amorphous In-Ga-Zn-O (In:Ga:Zn = 1:4:1), O atom (bonded to 1 Ga and 2 Zn; 2.68 Å from the defect) at interstitial H (charge -1; as H on metal; nearest metals Ga at 1.6 Å, Zn at 2.5 Å, Ga at 2.7 Å, In at 2.9 Å and In at 3.3 Å)
functional: r²SCAN
remark: not checked against measurements; a learned potential made the glass; usually not the lowest form at this charge; without the cell's charged background, about 0.2 eV higher per unit of positive charge; with the core hole its sign may differ
initial-state O 1s binding-energy shift (relative to its element's mean in the defect-free film): -0.16 eV
initial-state O 1s binding-energy shift (relative to the same atom without the defect): -0.03 eV

amorphous In-Ga-Zn oxide (In:Ga:Zn = 2:1:2), O atom (bonded to 4 In; 2.47 Å from the defect) at an O vacancy (charge +2; the missing O was bonded to 3 In; nearest metals In at 2.5 Å, In at 2.5 Å, In at 2.5 Å, In at 3.3 Å and Zn at 3.4 Å)
functional: r²SCAN
remark: not checked against measurements; a learned potential made the glass; includes a lasting rearrangement of the glass; without the cell's charged background, about 0.2 eV higher per unit of positive charge; with the core hole its sign may differ
initial-state O 1s binding-energy shift (relative to its element's mean in the defect-free film): 0.43 eV
initial-state O 1s binding-energy shift (relative to the same atom without the defect): 0.25 eV

a-In-Ga-O (cation ratio In:Ga = 3:1), O atom (bonded to 3 In and 1 Ga; 3.17 Å from the defect) at interstitial H (charge +1; as a hydroxyl; nearest metals In at 2.7 Å, In at 2.8 Å, In at 2.8 Å, In at 3.0 Å and In at 3.0 Å)
functional: r²SCAN
remark: not checked against measurements; a learned potential made the glass; includes a lasting rearrangement of the glass; without the cell's charged background, about 0.2 eV higher per unit of positive charge; with the core hole its sign may differ
initial-state O 1s binding-energy shift (relative to its element's mean in the defect-free film): -0.06 eV
initial-state O 1s binding-energy shift (relative to the same atom without the defect): 0.18 eV

amorphous In-Ga-Zn-O (In:Ga:Zn = 1:3:2), O atom (bonded to 1 In and 2 Ga; 2.93 Å from the defect) at interstitial H (charge +1; as a hydroxyl; nearest metals Ga at 2.4 Å, Zn at 2.5 Å, Ga at 2.9 Å, In at 3.0 Å and In at 3.0 Å)
functional: r²SCAN
remark: not checked against measurements; a learned potential made the glass; without the cell's charged background, about 0.2 eV higher per unit of positive charge; with the core hole its sign may differ
initial-state O 1s binding-energy shift (relative to its element's mean in the defect-free film): 0.34 eV
initial-state O 1s binding-energy shift (relative to the same atom without the defect): 0.16 eV

amorphous InGaZnO4, O atom (bonded to 1 In, 1 Ga and 2 Zn; 2.71 Å from the defect) at an O vacancy holding one H (charge -1; as H on metal; the missing O was bonded to 1 Ga and 2 Zn; nearest metals Ga at 1.8 Å, Zn at 2.1 Å, In at 2.5 Å, Zn at 3.0 Å and Zn at 3.4 Å)
functional: r²SCAN
remark: not checked against measurements; a learned potential made the glass; metals trap two of the electrons, and in HSE06 such forms are almost never as stable as charge +1; includes a lasting rearrangement of the glass; without the cell's charged background, about 0.2 eV higher per unit of positive charge; with the core hole its sign may differ
initial-state O 1s binding-energy shift (relative to its element's mean in the defect-free film): 0.72 eV
initial-state O 1s binding-energy shift (relative to the same atom without the defect): 0.18 eV

a-In-Zn-O (cation ratio In:Zn = 1:3), O atom (bonded to 2 In and 2 Zn; 3.05 Å from the defect) (the lower in shift of 2 such) at an O vacancy holding one H (charge +1; as H on metal; the missing O was bonded to 1 In and 3 Zn; nearest metals Zn at 2.0 Å, Zn at 2.0 Å, In at 2.4 Å, Zn at 2.4 Å and Zn at 3.2 Å)
functional: r²SCAN
remark: not checked against measurements; a learned potential made the glass; without the cell's charged background, about 0.2 eV higher per unit of positive charge; with the core hole its sign may differ
initial-state O 1s binding-energy shift (relative to its element's mean in the defect-free film): -0.13 eV
initial-state O 1s binding-energy shift (relative to the same atom without the defect): 0.01 eV

amorphous In-Ga-Zn oxide (In:Ga:Zn = 1:1:4), O atom (bonded to 2 Ga and 1 Zn; 2.66 Å from the defect) at an O vacancy holding one H (charge -1; as H on metal; the missing O was bonded to 1 In, 1 Ga and 1 Zn; nearest metals Ga at 2.0 Å, In at 2.1 Å, Zn at 2.4 Å, In at 3.2 Å and Zn at 3.5 Å)
functional: r²SCAN
remark: not checked against measurements; a learned potential made the glass; it may ionize in a larger cell; metals trap two of the electrons, and in HSE06 such forms are almost never as stable as charge +1; without the cell's charged background, about 0.2 eV higher per unit of positive charge; with the core hole its sign may differ
initial-state O 1s binding-energy shift (relative to its element's mean in the defect-free film): -0.15 eV
initial-state O 1s binding-energy shift (relative to the same atom without the defect): 0.00 eV

non-crystalline In$_{2}$O$_{3}$, O atom (bonded to 3 In; 3.83 Å from the defect) at interstitial H (charge -1; as a hydroxyl; nearest metals In at 2.6 Å, In at 2.7 Å, In at 2.8 Å, In at 2.9 Å and In at 2.9 Å)
functional: r²SCAN
remark: not checked against measurements; a learned potential made the glass; it may ionize in a larger cell; metals trap two of the electrons, and in HSE06 such forms are almost never as stable as charge +1; includes a lasting rearrangement of the glass; without the cell's charged background, about 0.2 eV higher per unit of positive charge; with the core hole its sign may differ
initial-state O 1s binding-energy shift (relative to its element's mean in the defect-free film): -0.35 eV
initial-state O 1s binding-energy shift (relative to the same atom without the defect): -0.06 eV

amorphous In-Ga-Zn-O (In:Ga:Zn = 4:2:3), O atom (bonded to 2 In and 1 Ga; 3.76 Å from the defect) at an O vacancy holding one H (charge -1; as H on metal; the missing O was bonded to 1 In, 1 Ga and 1 Zn; nearest metals Zn at 1.8 Å, In at 1.8 Å, In at 2.8 Å, In at 2.9 Å and Ga at 3.1 Å)
functional: r²SCAN
remark: not checked against measurements; a learned potential made the glass; metals trap two of the electrons, and in HSE06 such forms are almost never as stable as charge +1; without the cell's charged background, about 0.2 eV higher per unit of positive charge; with the core hole its sign may differ
initial-state O 1s binding-energy shift (relative to its element's mean in the defect-free film): -0.19 eV
initial-state O 1s binding-energy shift (relative to the same atom without the defect): -0.07 eV

a-In-Ga-O (cation ratio In:Ga = 1:1), O atom (bonded to 2 In and 1 Ga; 2.73 Å from the defect) at interstitial H (charge -1; as H on metal; nearest metals In at 1.8 Å, Ga at 2.1 Å, In at 2.3 Å, Ga at 3.3 Å and In at 3.4 Å)
functional: r²SCAN
remark: not checked against measurements; a learned potential made the glass; usually not the lowest form at this charge; without the cell's charged background, about 0.2 eV higher per unit of positive charge; with the core hole its sign may differ
initial-state O 1s binding-energy shift (relative to its element's mean in the defect-free film): -0.30 eV
initial-state O 1s binding-energy shift (relative to the same atom without the defect): -0.13 eV

amorphous In-Ga-Zn-O (In:Ga:Zn = 2:1:3), O atom (bonded to 3 In; to 3 In and 1 Zn without the defect; 2.50 Å from the defect) at interstitial H (charge +1; as a hydroxyl; nearest metals Zn at 2.4 Å, Zn at 2.4 Å, In at 2.7 Å, In at 2.8 Å and In at 2.8 Å)
functional: r²SCAN
remark: not checked against measurements; a learned potential made the glass; without the cell's charged background, about 0.2 eV higher per unit of positive charge; with the core hole its sign may differ
initial-state O 1s binding-energy shift (relative to its element's mean in the defect-free film): -0.20 eV
initial-state O 1s binding-energy shift (relative to the same atom without the defect): -0.07 eV

amorphous In-Ga-Zn-O (In:Ga:Zn = 5:1:6), O atom (bonded to 3 In and 1 Ga; to 2 In, 1 Ga and 1 Zn without the defect; 2.73 Å from the defect) at interstitial H (charge -1; as H on metal; nearest metals Zn at 1.7 Å, Zn at 1.8 Å, In at 2.6 Å, In at 2.9 Å and Ga at 3.0 Å)
functional: r²SCAN
remark: not checked against measurements; a learned potential made the glass; usually not the lowest form at this charge; without the cell's charged background, about 0.2 eV higher per unit of positive charge; with the core hole its sign may differ
initial-state O 1s binding-energy shift (relative to its element's mean in the defect-free film): 0.13 eV
initial-state O 1s binding-energy shift (relative to the same atom without the defect): -0.27 eV

amorphous In-Ga-Zn-O (In:Ga:Zn = 1:2:1), O atom (bonded to 3 Ga and 1 Zn; 2.93 Å from the defect) at an O vacancy (charge 0; the missing O was bonded to 1 In and 2 Ga; nearest metals Ga at 1.4 Å, In at 1.7 Å, Ga at 2.9 Å, Zn at 3.3 Å and Ga at 3.4 Å)
functional: r²SCAN
remark: not checked against measurements; a learned potential made the glass; with the core hole its sign may differ
initial-state O 1s binding-energy shift (relative to its element's mean in the defect-free film): 0.27 eV
initial-state O 1s binding-energy shift (relative to the same atom without the defect): -0.20 eV

amorphous In-Ga-Zn-O (In:Ga:Zn = 3:1:2), O atom (bonded to 2 In and 1 Ga; 3.98 Å from the defect) at interstitial H (charge -1; as a hydroxyl; nearest metals Zn at 2.3 Å, Ga at 2.4 Å, Zn at 2.7 Å, In at 2.8 Å and Ga at 2.8 Å)
functional: r²SCAN
remark: not checked against measurements; a learned potential made the glass; it may ionize in a larger cell; metals trap two of the electrons, and in HSE06 such forms are almost never as stable as charge +1; includes a lasting rearrangement of the glass; without the cell's charged background, about 0.2 eV higher per unit of positive charge; with the core hole its sign may differ
initial-state O 1s binding-energy shift (relative to its element's mean in the defect-free film): -0.59 eV
initial-state O 1s binding-energy shift (relative to the same atom without the defect): -0.19 eV

a-Ga-Zn-O (cation ratio Ga:Zn = 2:1), O atom (bonded to 2 Ga and 2 Zn; 2.98 Å from the defect) at an O vacancy holding one H (charge -1; as H on metal; the missing O was bonded to 2 Ga and 1 Zn; nearest metals Ga at 1.3 Å, Ga at 2.0 Å, Zn at 2.1 Å, Ga at 3.1 Å and Ga at 3.3 Å)
functional: r²SCAN
remark: not checked against measurements; a learned potential made the glass; metals trap two of the electrons, and in HSE06 such forms are almost never as stable as charge +1; without the cell's charged background, about 0.2 eV higher per unit of positive charge; with the core hole its sign may differ
initial-state O 1s binding-energy shift (relative to its element's mean in the defect-free film): 0.55 eV
initial-state O 1s binding-energy shift (relative to the same atom without the defect): -0.08 eV

amorphous In-Ga-Zn-O (In:Ga:Zn = 4:1:1), O atom (bonded to 3 In and 1 Zn; 3.47 Å from the defect) at interstitial H (charge -1; as H on metal; nearest metals Zn at 1.8 Å, In at 1.8 Å, In at 2.8 Å, Ga at 2.9 Å and In at 3.0 Å)
functional: r²SCAN
remark: not checked against measurements; a learned potential made the glass; usually not the lowest form at this charge; without the cell's charged background, about 0.2 eV higher per unit of positive charge; with the core hole its sign may differ
initial-state O 1s binding-energy shift (relative to its element's mean in the defect-free film): 0.13 eV
initial-state O 1s binding-energy shift (relative to the same atom without the defect): -0.03 eV

amorphous In-Ga-Zn oxide (In:Ga:Zn = 5:1:3), O atom (bonded to 2 In and 2 Zn; 3.25 Å from the defect) at an O vacancy holding one H (charge +1; as H on metal; the missing O was bonded to 2 In and 2 Zn; nearest metals Zn at 1.7 Å, In at 2.5 Å, In at 2.7 Å, Zn at 2.8 Å and Ga at 3.1 Å)
functional: r²SCAN
remark: not checked against measurements; a learned potential made the glass; includes a lasting rearrangement of the glass; without the cell's charged background, about 0.2 eV higher per unit of positive charge; with the core hole its sign may differ
initial-state O 1s binding-energy shift (relative to its element's mean in the defect-free film): 0.36 eV
initial-state O 1s binding-energy shift (relative to the same atom without the defect): 0.03 eV

amorphous In-Ga-Zn oxide (In:Ga:Zn = 10:1:1), O atom (bonded to 3 In and 1 Zn; 2.46 Å from the defect) at an O vacancy holding two H (charge +2; as one H on metal and a hydroxyl; the missing O was bonded to 3 In; nearest metals In at 1.8 Å, In at 2.3 Å, In at 2.3 Å, In at 3.2 Å and In at 3.6 Å)
functional: r²SCAN
remark: not checked against measurements; a learned potential made the glass; without the cell's charged background, about 0.2 eV higher per unit of positive charge; with the core hole its sign may differ
initial-state O 1s binding-energy shift (relative to its element's mean in the defect-free film): 0.62 eV
initial-state O 1s binding-energy shift (relative to the same atom without the defect): 0.56 eV

amorphous In-Ga-Zn oxide (In:Ga:Zn = 2:2:1), O atom (bonded to 3 In and 1 Ga; 2.52 Å from the defect) at interstitial H (charge +1; as a hydroxyl; nearest metals In at 2.5 Å, In at 2.7 Å, In at 2.7 Å, In at 2.7 Å and Zn at 2.7 Å)
functional: r²SCAN
remark: not checked against measurements; a learned potential made the glass; includes a lasting rearrangement of the glass; without the cell's charged background, about 0.2 eV higher per unit of positive charge; with the core hole its sign may differ
initial-state O 1s binding-energy shift (relative to its element's mean in the defect-free film): -0.40 eV
initial-state O 1s binding-energy shift (relative to the same atom without the defect): -0.01 eV

amorphous In-Ga-Zn-O (In:Ga:Zn = 2:1:1), O atom (bonded to 3 In and 1 Zn; 3.50 Å from the defect) (the higher in shift of 2 such) at an O vacancy (charge 0; the missing O was bonded to 2 In and 1 Ga; nearest metals Ga at 1.6 Å, In at 1.7 Å, In at 2.2 Å, Zn at 3.8 Å and In at 3.9 Å)
functional: r²SCAN
remark: not checked against measurements; a learned potential made the glass; with the core hole its sign may differ
initial-state O 1s binding-energy shift (relative to its element's mean in the defect-free film): 0.18 eV
initial-state O 1s binding-energy shift (relative to the same atom without the defect): -0.06 eV

a-In-Ga-O (cation ratio In:Ga = 1:2), O atom (neighbours Ga at 1.85 Å (which has 5 O), Ga at 1.85 Å (4 O), Ga at 1.98 Å (5 O)), defect-free, quenched sample 2
functional: r²SCAN
remark: not checked against measurements; a learned potential made the glass
initial-state O 1s binding-energy shift (relative to its element's mean in the defect-free film): 0.04 eV

a-Ga-Zn-O (cation ratio Ga:Zn = 1:2), O atom (bonded to 2 Ga and 1 Zn; to 2 Ga and 2 Zn without the defect; 2.45 Å from the defect) at an O vacancy holding one H (charge +1; as H on metal; the missing O was bonded to 1 Ga and 3 Zn; nearest metals Ga at 1.8 Å, Zn at 1.9 Å, Zn at 2.4 Å, Zn at 3.0 Å and Zn at 3.2 Å)
functional: r²SCAN
remark: not checked against measurements; a learned potential made the glass; without the cell's charged background, about 0.2 eV higher per unit of positive charge; with the core hole its sign may differ
initial-state O 1s binding-energy shift (relative to its element's mean in the defect-free film): -0.23 eV
initial-state O 1s binding-energy shift (relative to the same atom without the defect): -0.08 eV

a-In-Zn-O (cation ratio In:Zn = 1:2), O atom (bonded to 1 In and 3 Zn; 3.19 Å from the defect) at interstitial H (charge +1; as a hydroxyl; nearest metals Zn at 2.4 Å, Zn at 2.6 Å, Zn at 2.6 Å, In at 2.7 Å and In at 2.8 Å)
functional: r²SCAN
remark: not checked against measurements; a learned potential made the glass; without the cell's charged background, about 0.2 eV higher per unit of positive charge; with the core hole its sign may differ
initial-state O 1s binding-energy shift (relative to its element's mean in the defect-free film): 0.39 eV
initial-state O 1s binding-energy shift (relative to the same atom without the defect): 0.24 eV